the transition state in the aqueous oxidation of the Si-Ge bond of SiH(GeH3)2-GeH3 (a cluster model of SiGe) by peracetic acid with HF (3 further explicit waters, etchant at 1 mol/L, its parts already together, one-step oxidation; at this point: Si-O forms, Ge-O forms, Si-Ge breaks, O-O breaks and 2 H transfers) was studied in ωB97M-V/SMD//B3LYP-D4, where its bond order (Wiberg) of the Si–Ge linkage to the departing fragment equals 0.77, its IAO atomic charge at the Si centre equals 0.47 e, its IAO charge on the leaving Ge equals 0.19 e and its WBI(Si–O, forming) equals 0.41.

Within ωB97M-V/SMD//B3LYP-D4, the transition state in the aqueous cleavage of the Si-Ge bond of SiH(GeH3)2-GeH3 (a cluster model of SiGe) by acid hydrolysis with H3O⁺ (3 further explicit waters, etchant at 1 mol/L, direct path with no adduct; at this point: Si-O forms, Si-Ge breaks and 2 H transfers) is found to have a bond order (Wiberg) of the Si–Ge linkage to the departing fragment of 0.20, an IAO atomic charge at the Si centre of 0.61 e, an IAO charge on the leaving Ge of -0.29 e and a WBI(Si–O, forming) of 0.55.

the second transition state in the aqueous cleavage of the Si-Ge bond of Si(OH)2-Ge on an edge of a ten-atom cage cut from silicon and capped with H, as on a (100) face, with Si elsewhere (a cluster model of SiGe) by F⁻ (3 further explicit waters, etchant at 1 mol/L, associative path; at this point: Si-Ge breaks) was studied in ωB97M-V/SMD//B3LYP-D4, where its bond order (Wiberg) of the Si–Ge linkage to the departing fragment equals 0.29, its IAO atomic charge at the Si centre equals 1.51 e and its IAO charge on the leaving Ge equals -0.42 e.

Within ωB97M-V/SMD//B3LYP-D4, the second transition state (TS2) of Si–Ge bond oxidation by H₂O₂ in water, SiF₃–Ge(SiH₃)₃ SiGe model cluster (3 further explicit waters, etchant at 1 mol/L, multistep oxidation; at this point: Ge-O forms, Si-Ge breaks, O-O breaks and H transfer) is found to have a bond order (Wiberg) of the Si–Ge linkage to the departing fragment of 0.64, an IAO atomic charge at the Si centre of 1.79 e and an IAO charge on the leaving Ge of -0.34 e.

the third transition state in the aqueous oxidation of the Si-Ge bond of SiH2(OH)-GeH3 (a cluster model of SiGe) by peracetic acid with HF (3 further explicit waters, etchant at 1 mol/L, its parts already together, multistep oxidation; at this point: Ge-O forms, Si-Ge breaks and O-O breaks) was studied in ωB97M-V/SMD//B3LYP-D4, where its bond order (Wiberg) of the Si–Ge linkage to the departing fragment equals 0.67, its IAO atomic charge at the Si centre equals 1.08 e and its IAO charge on the leaving Ge equals 0.06 e.

the first activated complex in the rupture of the Si–Ge linkage of SiH₃-GeH₃ (cluster representing SiGe) by H2O with the participation of NH₃ in the aqueous phase (3 further explicit waters, etchant at 1 mol/L, direct path with no adduct; at this point: Si-O forms, Si-Ge breaks and H transfer) was studied in ωB97M-V/SMD//B3LYP-D4, where its bond order (Wiberg) of the Si–Ge linkage to the departing fragment equals 0.74, its IAO atomic charge at the Si centre equals 0.68 e, its IAO charge on the leaving Ge equals 0.01 e and its WBI(Si–O, forming) equals 0.36.

the first TS of the aqueous Si(GeH₃)(OH)F-GeH₃ + HF reaction (Si-Ge bond breaking, cluster model of SiGe) (3 further explicit waters, etchant at 1 mol/L, associative path; at this point: Si-F forms and 2 H transfers) was studied in ωB97M-V/SMD//B3LYP-D4, where its bond order (Wiberg) of the Si–Ge linkage to the departing fragment equals 0.92, its IAO atomic charge at the Si centre equals 1.19 e, its IAO charge on the leaving Ge equals 0.16 e and its WBI(Si–F, forming) equals 0.18.

the second transition state in the aqueous cleavage of the Si-Ge bond of Si(OH)2-Ge on an edge of a ten-atom cage cut from silicon and capped with H, as on a (100) face, with Si elsewhere (a cluster model of SiGe) by HF (3 further explicit waters, etchant at 1 mol/L, associative path; at this point: Si-Ge breaks) was studied in ωB97M-V/SMD//B3LYP-D4, where its bond order (Wiberg) of the Si–Ge linkage to the departing fragment equals 0.30, its IAO atomic charge at the Si centre equals 1.49 e and its IAO charge on the leaving Ge equals -0.46 e.

the intermediate of Si-Ge bond oxidation by H₂O₂ in water, computed on the SiF₃-Ge(GeH₃)₃ cluster model of SiGe (3 further explicit waters, etchant at 1 mol/L, multistep oxidation; at this point: adduct) was studied in ωB97M-V/SMD//B3LYP-D4, where its bond order (Wiberg) of the Si–Ge linkage to the departing fragment equals 0.83, its IAO atomic charge at the Si centre equals 1.70 e, its IAO charge on the leaving Ge equals -0.23 e and its Wiberg index of the Si–O bond just formed equals 0.52.

the second transition state in the aqueous oxidation of the Si-Ge bond of Si(GeH3)2(OH)-GeH3 (a cluster model of SiGe) by H2O2 with HF (3 further explicit waters, etchant at 1 mol/L, its parts already together, multistep oxidation; at this point: Ge-O forms, Si-Ge breaks, O-O breaks and 4 H transfers) was studied in ωB97M-V/SMD//B3LYP-D4 (remark: a structure keeps a stray imaginary mode), where its bond order (Wiberg) of the Si–Ge linkage to the departing fragment equals 0.65, its IAO atomic charge at the Si centre equals 0.80 e and its IAO charge on the leaving Ge equals 0.13 e.

Within ωB97M-V/SMD//B3LYP-D4, the transition state in the aqueous oxidation of the Si-Ge bond of Si(OH)3-GeH3 (a cluster model of SiGe) by ClO⁻ (3 further explicit waters, etchant at 1 mol/L, one-step oxidation; at this point: Si-O forms, Ge-O forms, Si-Ge breaks and O-Cl breaks) is found to have a bond order (Wiberg) of the Si–Ge linkage to the departing fragment of 0.85, an IAO atomic charge at the Si centre of 1.56 e, an IAO charge on the leaving Ge of 0.10 e and a WBI(Si–O, forming) of 0.23.

Within ωB97M-V/SMD//B3LYP-D4, the first transition state in the aqueous oxidation of the Si-Ge bond of SiH(GeH3)2-GeH3 (a cluster model of SiGe) by H2O2 with F⁻ (3 further explicit waters, etchant at 1 mol/L, its parts already together, multistep oxidation; at this point: Si-O forms and 2 H transfers) is found to have a bond order (Wiberg) of the Si–Ge linkage to the departing fragment of 0.97, an IAO atomic charge at the Si centre of 0.30 e, an IAO charge on the leaving Ge of 0.22 e and a WBI(Si–O, forming) of 0.17.

the first transition state (TS1) for OH⁻ attack on SiH(GeH₃)(SiH₃)-GeH₃ (a cluster representing SiGe) leading to Si–Ge bond rupture in water (3 further explicit waters, etchant at 1 mol/L, associative path; at this point: Si-O forms) was studied in ωB97M-V/SMD//B3LYP-D4, where its bond order (Wiberg) of the Si–Ge linkage to the departing fragment equals 0.98, its IAO atomic charge at the Si centre equals 0.24 e, its IAO charge on the leaving Ge equals 0.23 e and its WBI(Si–O, forming) equals 0.14.